DFT results

SrBi2HfSO5 [P1] | AM05 (remark: doubtful: it includes the strain energy of another functional's geometry) | excess enthalpy over a mechanical mixture of R3 SrBi2HfO6 and R3 SrBi2HfS6: 7.959 meV/atom